Calculated properties

## a-GeSe2, reaction Ge-Se + H2S → Ge-SH + H-Se of one molecule with one Ge-Se bond, at one 2.38 Å bond picked for a low product, with the attacked Ge bonded to 4 Se, and the leaving Se to 2 Ge at an angle of 81° to the bond
r2SCAN on r2SCAN+rVV10 geometries results
remark: barely checked against measurements; a learned potential made the glass; probably about 0.2 eV too low, to judge by coupled cluster on molecules
saddle-point energy (isolated molecule + pristine glass taken as zero): 1.14 eV
E_act with respect to the molecule's most favorable state next to the bond: 1.26 eV

## a-Si2N2O, reaction Si-O + CH3OH → Si-OCH3 + H-O of one molecule with one Si-O bond, lowest found in a search over such bonds
PBE0-D3(BJ) on r2SCAN+rVV10 geometries results
remark: barely checked against measurements; a learned potential made the glass; probably about 0.2 eV too low, to judge by coupled cluster on molecules; the attacked bond doesn't fully break
saddle-point energy (isolated molecule + pristine glass taken as zero): -0.08 eV

## amorphous SiOCN network in which 11% of the atoms are hydrogen (simulation cell Si40O40N18C10H14), reaction Si-O + CH3OH → Si-OCH3 + H-O of one molecule with one Si-O bond, lowest found in a search over such bonds
PBE0-D3(BJ) on r2SCAN+rVV10 geometries results
remark: barely checked against measurements; the glass is a bond-switching model; probably about 0.2 eV too low, to judge by coupled cluster on molecules
saddle-point energy (isolated molecule + pristine glass taken as zero): 0.14 eV

## silicon-rich amorphous SiN:H containing 13 at.% hydrogen (modeled as Si52N56H16), reaction Si-H + HCl → Si-Cl + H2 of one molecule with one Si-H bond, at one 1.48 Å bond picked as typical, with the attacked Si bonded to 1 H and 3 N, and the leaving H to 1 Si
rev-vdW-DF2 on r2SCAN+rVV10 geometries results
remark: barely checked against measurements; the glass is a bond-switching model; probably about 0.2 eV too low, to judge by coupled cluster on molecules
saddle-point energy (isolated molecule + pristine glass taken as zero): 1.22 eV
E_act with respect to the molecule's most favorable state next to the bond: 1.65 eV

## amorphous La2Hf2O7, reaction La-O + H2O → La-OH + H-O of one molecule with one La-O bond, at one 2.42 Å bond picked for a low transition state, with the attacked La bonded to 6 O, and the leaving O to 1 Hf and 2 La at angles of 104° and 131° to the bond
PBE0-D3(BJ) on r2SCAN+rVV10 geometries results
remark: barely checked against measurements; a learned potential made the glass; other bonds change too; probably about 0.2 eV too low, to judge by coupled cluster on molecules; the search is unsure in glasses with a metal; the attacked bond doesn't fully break; the energy may include a settling of the glass
saddle-point energy (isolated molecule + pristine glass taken as zero): -0.91 eV

## porous organosilicate glass (SiCOH) with two methyl groups to three Si (modelled as Si27C18O45H54), reaction Si-CH3 + CH3OH → Si-OCH3 + CH4 of one molecule with one Si-CH3 bond, at one 1.84 Å bond picked for a low transition state, with the attacked Si bonded to 3 O and 1 C, and the leaving C to 3 H and 1 Si at angles of 110°, 111° and 111° to the bond
PBE0-D3(BJ) on r2SCAN+rVV10 geometries results
remark: barely checked against measurements; the glass is a bond-switching model; probably about 0.2 eV too low, to judge by coupled cluster on molecules
saddle-point energy (isolated molecule + pristine glass taken as zero): 1.61 eV
E_act with respect to the molecule's most favorable state next to the bond: 2.13 eV

## amorphous Si28B6P4O75 (BPSG, 3 B : 2 P : 14 Si), reaction Si-O + H2S → Si-SH + H-O of one molecule with one Si-O bond, at one 1.66 Å bond picked for a low transition state, with the attacked Si bonded to 4 O, and the leaving O to 1 P and 1 Si at an angle of 123° to the bond
rev-vdW-DF2 on r2SCAN+rVV10 geometries results
remark: barely checked against measurements; the glass is a bond-switching model; other bonds change too; probably about 0.2 eV too low, to judge by coupled cluster on molecules; includes a lasting rearrangement of the glass
saddle-point energy (isolated molecule + pristine glass taken as zero): 0.88 eV

## OH-terminated α-cristobalite SiO2(101), 4.9 single SiOH/nm², reaction O-Co(C5H5)* + MeOH → O-Co(OMe)* + CpH (co-reactant's ligand exchange; following O-H* + CoCp2 → O-Co(C5H5)* + CpH; the grafted Co is bonded to one O and one OH of the surface), 1.63 nm² cell
HSE06-D3(BJ)//r2SCAN+rVV10 results
remark: r2SCAN+rVV10 missed its lab check on barriers; a spin crossing wasn't calculated; the reference surface isn't in its lowest form; the reference surface relaxed to a lower form
E_TS relative to separated reactants: 0.13 eV
reverse reaction barrier relative to the adsorbed product state: 0.54 eV